Computed values

In2ClF (Pmc21)
functional: r2SCAN+rVV10
magnetization M: 0.00 μ_B/atom

Ti6BeGe2 (P-62m)
functional: DFT (r2SCAN)
magnetization M: 0.00 μ_B/atom

AlCuHf7 (Cmmm, #65)
functional: DFT (r2SCAN)
magnetization M: 0.00 μ_B/atom

Ti3PbBa4O12 (Pm, #6)
functional: DFT-PBEsol
magnetization M: 0.00 μ_B/atom

SnIn2ZnN4 (Pmn21, #31)
functional: DFT (r2SCAN)
magnetization M: 0.00 μ_B/atom

GaZn2BeIr4 (P4/mmm, #123)
functional: DFT-PBEsol
magnetization M: 0.00 μ_B/atom

Al3CuNi (P2/m, #10)
functional: DFT (r2SCAN)
magnetization M: 0.00 μ_B/atom

W2O5 (tungsten pentoxide) (P-1, #2)
functional: DFT (r2SCAN)
magnetization M: 0.00 μ_B/atom

LiB13C2 (Imma, #74)
functional: rev-vdW-DF2
magnetization M: 0.00 μ_B/atom

DyNi4Si (Cmmm)
functional: DFT (r2SCAN)
remark: 4f moments left out
magnetization M: 0.00 μ_B/atom

LuB3 (Pbam, #55)
functional: DFT (r2SCAN)
magnetization M: 0.00 μ_B/atom

Ta3CoB5 (Amm2)
functional: DFT (r2SCAN)
remark: the magnetic order is undecided
magnetization M: 0.00 μ_B/atom

Zr3Te (Amm2, #38)
functional: DFT-PBEsol
magnetization M: 0.00 μ_B/atom

Ti2PtBe2 (P4/mbm)
functional: DFT (r2SCAN)
magnetization M: 0.00 μ_B/atom

wurtzite-derived magnesium germanium nitride
functional: DFT (r2SCAN)
magnetization M: 0.00 μ_B/atom

AlIrRh3Ti (P4/mmm, #123)
functional: DFT (r2SCAN)
magnetization M: 0.00 μ_B/atom

Be2Ni2CoSc (Cmmm, #65)
functional: DFT (r2SCAN)
magnetization M: 0.20 μ_B/atom

Hf6NiAlSb (P-6)
functional: DFT (r2SCAN)
magnetization M: 0.00 μ_B/atom

Ho2RuPt (Fm-3m)
functional: DFT (r2SCAN)
remark: 4f moments left out
magnetization M: 0.00 μ_B/atom

Ho2PtAl3 (R-3m)
functional: DFT (r2SCAN)
remark: 4f moments left out
magnetization M: 0.00 μ_B/atom

BeZnGa4SnGeP8 (P-42m)
functional: DFT (r2SCAN)
magnetization M: 0.00 μ_B/atom

Ti3ZrCdCa3O12 (P2, #3)
functional: HSEsol
magnetization M: 0.00 μ_B/atom

ordered W0.25Mo0.75Si2 (P4/mmm, #123)
functional: DFT (r2SCAN)
magnetization M: 0.00 μ_B/atom

Ga7InHg4O16 (R-3m, #166)
functional: r2SCAN+rVV10
magnetization M: 0.00 μ_B/atom